When an SnS-type monolayer of SnSe (at +2% strain along the armchair axis with the other axis held, uniform polarization reversal at fixed lattice) is calculated with r²SCAN+rVV10 (remark: not checked against measurements), the polarization switching barrier is 97.75 meV per 4-atom cell.
We ran HSE06 on r²SCAN+rVV10 geometries on the SnS monolayer (SnS structure type) (at +2% strain along the armchair axis with the other axis held, uniform polarization reversal at fixed lattice) (remark: not checked against measurements; not at this method's own saddle) and found that its polarization switching barrier is 122.31 meV per 4-atom cell.
We ran DFT (PBEsol) on the SnS-type GeSe monolayer (biaxially strained by -4%, homogeneous polarization reversal with the lattice clamped) (remark: not checked against measurements) and found that its polarization switching barrier is 1.94 meV per 4-atom cell.
When the SnS-type GeS monolayer (at +4% strain along the zigzag axis with the other axis held, uniform polarization reversal at fixed lattice) is calculated with DFT (LDA) (remark: not checked against measurements), the polarization switching barrier is 38.71 meV per 4-atom cell.
When the SnS-type SnTe monolayer (at +2% strain along the armchair axis with the other axis held, uniform polarization reversal at fixed lattice) is calculated with DFT (PBEsol) (remark: not checked against measurements), the polarization switching barrier is 0.93 meV per 4-atom cell.